Calculated properties

[HSE06-D3(BJ)//r²SCAN+rVV10] Si(111), with one H on each top Si atom, etch step Cl2(g) → Cl (on a further Si) + Cl (on its neighbour Si), with the surface's Si-Si and Si-Si parted, and Si-H formed (the first reaction of Cl2 near the Si-Si back bond of (*Si)3SiH), 1.15 nm² cell (remark: r2SCAN+rVV10 missed its lab check on barriers; another bond may react more easily; its electronic state is in doubt): activation energy from the adsorbed state = 0.84 eV, energy of the TS referenced to the separated reactants = 0.60 eV, reverse activation barrier, Ea,rev = 1.61 eV, overall barrier height, max(Ej − Ei) for state j after state i = 0.84 eV
[binary-encounter-Bethe (BEB) theory on G0W0 levels//ωB97X-D3(BJ)] gaseous GaH2(NHMe), name: dihydrido(methylamido)gallium (remark: not checked against measurements): total electron-impact ionization cross section Q_ion(10 eV) = 0.121 Å², total electron-impact ionization cross section Q_ion(12 eV) = 0.517 Å², total electron-impact ionization cross section Q_ion(15 eV) = 1.55 Å², total electron-impact ionization cross section Q_ion(20 eV) = 3.71 Å², total electron-impact ionization cross section Q_ion(30 eV) = 6.68 Å², total electron-impact ionization cross section Q_ion(50 eV) = 9.12 Å²
[r2SCAN] low-density amorphous InGaZnO4 (5.53 g/cm³), In atom (bonded to 6 O; 3.33 Å from the defect) at two interstitial H from a split H2 (charge 0; as one H on metal and a hydroxyl; the metals nearest to either H are Zn at 1.6 Å, Ga at 2.4 Å, Zn at 2.5 Å, Ga at 2.6 Å and Zn at 2.7 Å) (remark: not checked against measurements; a learned potential made the glass; with the core hole its sign may differ): initial-state In 1s binding energy relative to the average for indium in the defect-free film = 0.23 eV, initial-state In 1s core-level binding energy shift relative to the same atom in the defect-free structure = 0.04 eV
[r²SCAN + Landauer transport] F at the [1-10]-tilt Σ3 (111) symmetric grain boundary in bcc W, interstitial, 5.75 solute atoms/nm² (remark: this method missed its lab check on pure metals' clean boundaries; the solute changed the boundary's structure; may not be converged): solute-induced increase in specific grain boundary resistance = 0.3 fΩ m², resistance–area product (RA) = 1.78 fΩ m², mean electron reflectivity = 60.0 %, conductance per area from the Landauer formula = 0.3380 ×10¹⁵ S/m²
[r²SCAN+rVV10] Ge(100)-(2×1), with one SH and one H on each dimer, and every SH on the same side of the row, etch step (*Ge)2(*GeH)Ge(SH) + HBr(g) → (*Ge)2GeBr(SH) + *GeH2 (HBr breaking the Ge-Ge dimer bond), at a site where one Ge atom starts bonded to S at 2.26, Ge at 2.45, Ge at 2.46, Ge at 2.50 Å, 1.28 nm² cell (remark: not checked against measurements): adsorption energy E_ads prior to reaction, with negative values for exothermic adsorption = -0.36 eV, energy change from the separated reactants to the product = -0.08 eV, energy change of reaction from isolated reactants to product, best site found = -0.52 eV
[r²SCAN on r²SCAN+rVV10 geometries] fluorinated m-HfO2(001) with 7.6 bridging F/nm², intact adsorbed CO, areal coverage of 0.95 per square nanometer (remark: one of several forms of this termination; the surface is metastable, as it has a lower form): ΔVL on adsorption with respect to the adsorbate-free substrate = -0.31 eV
[r²SCAN+rVV10] bare TiN(100) surface with no adsorbates, gain peak (mostly the C-H stretch of CH3 bonded to Si) in the infrared difference spectrum (after less before, reacting groups only, field normal to the surface, 20 cm-1 line width) of the step SiMe3Cl → SiMe3* + Cl*, lateral cell size 1.2 nm² (remark: such values missed their lab check in r2SCAN+rVV10; the product may have lower forms): vibrational frequency in the harmonic approximation = 3041 cm^-1
[finite-field PBEsol] GaAs(110) with all Ga on-top sites singly occupied by OH and all As on-top sites by H, those unreacted As-H bonds that were held in place (6 per cell) around the step O-H* + SiMe3(NMe2) → O-SiMe3* + HNMe2, lateral cell size 1.4 nm² (remark: not checked against measurements; each bond is taken as a local mode): total integrated IR intensity of their stretching bands before the step (out-of-plane polarization) = 13 km/mol
[HSE06 on r²SCAN geometries] amorphous 1:3:2 indium-gallium-zinc oxide, Zn atom (bonded to 2 O and 1 H; to 3 O without the defect; 1.51 Å from the defect) at an O vacancy with one H 2.1 Å away (charge -1; as H on metal; the missing O was bonded to 1 In, 1 Ga and 1 Zn; the metals nearest to the vacant site are Zn at 1.5 Å, Ga at 1.6 Å, In at 2.4 Å, Ga at 3.1 Å and Zn at 3.3 Å) (remark: such values missed their lab check; a learned potential made the glass; the structure isn't a minimum in HSE06; metals trap two of the electrons, and in HSE06 such forms are almost never as stable as charge +1; the sign means little, as η is near 1): ⁶⁷Zn NQCC (C_Q) = -17.4 MHz
[harmonic transition-state theory on r²SCAN+rVV10//rev-vdW-DF2] elementary step CHC* → CH* + C* on CoAl(110) with mixed Al/Co termination (remark: the same calculation in rev-vdW-DF2 missed its lab check on barriers; the slab's lower magnetic state isn't used): 300 °C reverse rate constant per site at unit coverages, log10(k/s⁻¹) = -2.1
[r²SCAN-D4//ωB97X-D3(BJ)] gas-phase dissociation CrO2(OH)(OtBu) → CrO2(OH) + OtBu (remark: not checked against measurements; the double hybrid and the other functionals disagree): BDE at 0 K = 3.50 eV
[harmonic transition-state theory on RPBE//rev-vdW-DF2] dissociative step Si2Cl6* → 2 SiCl3* on the Si-terminated NbSi2(10-12) slab precovered to 5.2 I nm⁻², simulation cell of 1.53 nm² in the surface plane (remark: only an estimate, as no saddle converged; may be too fast, as any rise to the separated fragments isn't counted): base-10 logarithm of the reaction probability per incident gas molecule at 300 °C, if not blocked by the layer = -29.4
[r²SCAN with half a core hole] amorphous 2:3:1 indium-gallium-zinc oxide, O atom (neighbours Ga at 1.86 Å (which has 4 O), Zn at 1.88 Å (4 O), In at 2.10 Å (6 O)), quenched structure 8, no defects, broadening of 1 eV, energy axis shifted so the ZnO peak matches experiment (remark: such values missed their lab check; a learned potential made the glass): photon energy at which the O K-edge absorption cross section first reaches 0.25 Mb = 532.20 eV, E_centroid (O K-edge XAS, 528–548 eV) = 538.66 eV, location of the 1st of 2 maxima in the O K-edge absorption cross-section = 534.7 eV, O K-edge photoabsorption peak location (no. 2 of 2) = 538.5 eV
[HSE06 on r²SCAN geometries] amorphous Ga-Zn-O with Ga:Zn = 1:1, Ga atom (bonded to 4 O; 3.95 Å from the defect) at an O vacancy holding one H (charge +1; as H on metal; the missing O was bonded to 1 Ga and 2 Zn; nearest metals Ga at 1.7 Å, Zn at 2.0 Å, Zn at 2.2 Å, Zn at 2.9 Å and Zn at 3.8 Å) (remark: such values missed their lab check; a learned potential made the glass): ⁷¹Ga quadrupolar coupling constant C_Q = 14.6 MHz
[RPBE] unsaturated bond on a Si atom bonded to three other Si atoms, close to the interface of HfO2 on Si(001), 0.6 Å into the Si from interface 1, the upper (001) face of Si against HfO2, total charge 0, reaction: Si• + HCl → Si-Cl + H (remark: one path at one site in one model; the bonds that change differ from those named; the released atom ends up bonded, not free; not checked against measurements): EIS − E(DB⁰) − E(HCl, gas) = 1.90 eV, ΔEFS vs. DB⁰ + HCl(g) = 0.69 eV
[HSE06] O-vacancy defect near the Hf0.5Zr0.5O2(100) (orthorhombic)/Al2O3 (amorphous) interface, interface 1, depth 3.4 Å into a-Al2O3, 3 aluminum neighbors (remark: one site in one model; a metastable level; this method missed its lab check): ε(+1/0) − E_VBM (orthorhombic Hf0.5Zr0.5O2) = 3.92 eV, ε(+1/0) below the CBM of orthorhombic Hf0.5Zr0.5O2 = 1.64 eV, Fermi level above the amorphous Al2O3 VBM at which charge states +1 and 0 have equal formation energy = 3.47 eV, (+1/0) charge transition level below the CBM of amorphous Al2O3 = 1.97 eV
[r²SCAN ΔSCF on r²SCAN+rVV10 geometries] a-Si3N4 with 4.3 F/nm² and 4.3 NH/nm², Cl atom (bonded to B; one of 3 alike) of intact adsorbed BCl3, areal coverage of 0.86 per square nanometer (remark: its lab check passed, but had no case like this; one small patch, and a learned potential made the glass; the surface is metastable, as it has a lower form): Cl 2p3/2 binding energy (referenced to the vacuum level of the adsorbate-free surface, calibrated to one measured line) = 203.62 eV
[HSE06] indium monophosphide (InP), pair made of a Cd-for-In substitution and a Sn-for-In substitution, minimum-energy configuration at every charge state: minimum principal component of the elastic dipole tensor for q = 0 (positive = expansive) = -0.1 eV, P2 (q = 0), elastic dipole tensor eigenvalue with P1 ≤ P2 ≤ P3 (positive for expansion) = 0.0 eV, largest principal value of the elastic dipole tensor in charge state 0 (positive for lattice expansion) = 0.0 eV
[TASK on r²SCAN+rVV10 geometries] Ru/o-ZrO2/Ru stack in short circuit ((111)-oriented Pca2_1 film, (0001)-oriented metal), 6 cation planes thick, hcp Ru strained to fit the film, abrupt single-domain model, polarization counted from cubic fluorite, with 1 O added for each outermost cation at its top interface, polarized toward the top interface (remark: the same calculation in HSE06 missed its lab check): electron barrier Φe at the interface with negative bound polarization charge = 1.97 eV, n-type SBH (polarization into the interface) = 2.59 eV, p-type SBH (polarization away from the interface) = 3.13 eV, φBp at the interface where P points from the film into the electrode = 2.50 eV
[PBEsol ΔSCF on r²SCAN geometries] aluminium nitride (AlN), pair made of a Mg-for-Al substitution and a Zr-for-Al substitution, charge 0, atom: Mg with 4 N at 1.99 to 2.07 Å, part of the defect (remark: such values missed their lab check, which had only other elements; the frozen core may make Mg's shifts 10 to 20% too large): Mg 2p core-level binding energy shift relative to substitutional Mg on the Al site in charge state -1 = 0.58 eV
[transition-state theory on RPBE//r²SCAN+rVV10] OH-terminated α-cristobalite SiO2(101), 4.9 single SiOH/nm², reaction O-Ni(EtCp)* + H2O → O-Ni(OH)* + EtCpH (co-reactant's ligand exchange; following O-H* + Ni(EtCp)2 → O-Ni(EtCp)* + EtCpH; the grafted Ni is bonded to one O and one OH of the surface), 1.63 nm² slab cell (remark: r2SCAN+rVV10 missed its lab check on barriers; a lower path may exist): log10(rate/s⁻¹) per free site from the gas at 1 Torr, 100 °C = -8.1, log10(rate/s⁻¹) per free site from the gas at 1 Torr, 200 °C = -6.0, log10(rate/s⁻¹) per free site from the gas at 1 Torr, 300 °C = -4.6, log10(rate/s⁻¹) per free site from the gas at 1 Torr, 400 °C = -3.6, log10 of the rate constant in s⁻¹ from the adsorbed state at 100 °C = -1.9, log10 of the rate constant in s⁻¹ from the adsorbed state at 200 °C = 1.2
[r2SCAN] tantalum(III) nitride (TaN) (space group P-6m2, #187), brittle cleavage along a (10-10) sheet of Re solutes occupying Ta lattice sites, WC structure type, 2.95 Re/nm² = 1 per 4 primitive 2D cells, no net cell charge, interplanar spacing at the cut 1.70 Å, terminations N and Ta on the two faces (remark: r2SCAN probably overstates the clean faces' magnetism): rigid-body separation energy E_sep at a crack opening of 2.2 Å = 5.473 J/m2, unrelaxed cleavage energy at full separation = 5.703 J/m2
[optB86b-vdW on r²SCAN geometries] TiAl3 (space group I4/mmm), Ir migration by the vacancy mechanism, starting from Ir on Al's site and a vacancy of Al, whose lowest pair has Ir moved to Ti's site (remark: the same calculation in r2SCAN missed its lab check): Ea for diffusion at constant cv = 0.93 eV
[ωB97M-V/SMD//B3LYP-D4] the aqueous cleavage of the B-N bond of B(NH2)(OH)-NHB(NH2)2 (a cluster model of boron nitride) by H3PO4, 3 further explicit waters, etchant at 1 mol/L, associative path (remark: this method missed its lab check): relative electronic energy of the pre-reactive complex (separated reactants set to zero) = -72.7 kJ/mol, ΔE_elec of TS1 (B–O formation, H transfer) vs. separated reactants = -60.2 kJ/mol, Eel(INT1, adduct) − Eel(separated reactants) = -113.8 kJ/mol, electronic energy of TS2 (2 H transfers) relative to the separated reactants = -73.3 kJ/mol, INT2 (adduct) electronic energy relative to infinitely separated reactants = -127.1 kJ/mol, E_elec(TS3, B–N cleavage) − ΣE_elec(isolated reactants) = -70.4 kJ/mol
[optB88-vdW//rev-vdW-DF2] Ir(CH2CHCH2)3(a) → Ir(CH2CHCH2)2(CH2CCH2)(a) + H(a) on the Ir(211) surface with a preadsorbed oxygen density of 7.7 atoms/nm², simulation cell of 1.82 nm² in the surface plane (remark: the same calculation in rev-vdW-DF2 missed its lab check on clean surfaces' barriers; it binds differently on the clean surface): transition-state destabilization relative to the clean surface, both energies referenced to the gas (positive = less stable) = 3.31 eV
[PBEsol] nickel (Ni) (space group Fm-3m, #225), A-step kink (close-packed edge, square microfacet) on (111) terraces, no reconstruction, (659) vicinal surface with 8.1 Å wide terraces and a kink-kink distance of 8.6 Å, average for 9-fold coordinated Ni atoms (neighbors within 2.94 Å): atomic shift from the bulk-truncated position perpendicular to the vicinal plane (positive toward the vacuum) = -0.03 Å, mean bond strain with respect to the bulk crystal = -0.7 %, centre of the occupied d band (εd − EF) = -1.84 eV, atomic moment μat = 0.69 μB
[transition-state theory with Eckart tunneling on PW6B95-D3(BJ)//ωB97X-D3(BJ)] gas-phase ligand-exchange reaction SiHF3 + SiH4 → SiH2F2 + SiH3F (remark: not checked against measurements): log10 of the high-pressure-limit rate constant (cm³ molecule⁻¹ s⁻¹) at 100 °C = -36.5, log10 of the high-pressure-limit rate constant (cm³ molecule⁻¹ s⁻¹) at 200 °C = -31.4, log10 of the high-pressure-limit rate constant (cm³ molecule⁻¹ s⁻¹) at 300 °C = -28.1, log10 of the high-pressure-limit rate constant (cm³ molecule⁻¹ s⁻¹) at 400 °C = -25.8
[LAK ΔSCF on r²SCAN geometries] amorphous In-Ga-Zn oxide (In:Ga:Zn = 1:1:2), O atom (neighbours Zn at 1.88 Å (which has 3 O), Zn at 1.88 Å (3 O), Zn at 1.99 Å (3 O), In at 2.28 Å (5 O); 2.93 Å from the defect) at an O vacancy holding one H (charge +1; as H on metal; the missing O was bonded to 1 Ga and 2 Zn; nearest metals Ga at 1.9 Å, Zn at 1.9 Å, Zn at 2.5 Å, Ga at 3.3 Å and Zn at 3.4 Å) (remark: not checked against measurements; a learned potential made the glass; without the cell's charged background, about 0.2 eV higher per unit of positive charge): O 1s binding energy relative to the average for oxygen in the defect-free film = 0.71 eV
[r²SCAN on r²SCAN+rVV10 geometries] hydroxylated α-Al2O3(0001), with 15.3 bridging OH per nm², C atom (bonded to H and 3 C; one of 3 alike) of intact adsorbed Al(iBu)3, coverage 0.73 per nm²: ground-state partial charge on C from Bader analysis = 0.07 e, Bader charge of C with the core hole (hole charge included) = -1.05 e, number of electrons gained by the adsorbate on core-hole formation from Bader analysis, which overestimates the charge transfer = 0.07, initial-state ΔBE(C 1s) range across like atoms (max − min) = 0.08 eV
[DD-r²SCAN] cassiterite (tin(IV) oxide), Mn-for-Sn substitution, μ_tot(q = +1) = 4 μB, μ_tot(q = 0) = 3 μB (remark: such values missed their lab check): effective phonon energy ħΩ in charge state +1, along the +1/0 configuration coordinate = 29 meV, E_rel (q = 0, from the q = +1 geometry) = 1.24 eV, Huang–Rhys factor on the q = 0 potential energy surface, starting from the q = +1 structure = 33, effective phonon energy ħΩ in charge state 0, along the +1/0 configuration coordinate = 32 meV, full width at half maximum of the emission band at 0 K for electron capture at charge +1 = 0.53 eV
[r²SCAN+rVV10//rev-vdW-DF2] H-transfer step from adsorbed Rh(CH2CHCH2)2 to the Rh(100) surface, Rh(CH2CHCH2)2* → Rh(CH2CHCH2)(CH2CHCH)* + H* (remark: this method puts whole depositions too far uphill): ΔE of reaction with adsorbates at infinite separation = -0.20 eV
[r²SCAN-D4/SMD//B3LYP-D4] NH3-assisted hydrolysis of the Ge–H bond in GeH3-H in aqueous solution, direct reaction in 1 M etchant without forming an adduct, 3 extra explicit solvent waters (remark: this method missed its lab check): ΔG of the reactant complex vs. separated reactants (25 °C) = 27.6 kJ/mol, ΔG‡ vs. separated reactants (Ge–O formation, Ge–H cleavage, H transfer, 25 °C) = 127.7 kJ/mol, Gibbs energy ΔG of the post-reactive complex relative to the reactants at infinite separation (25 °C) = 18.5 kJ/mol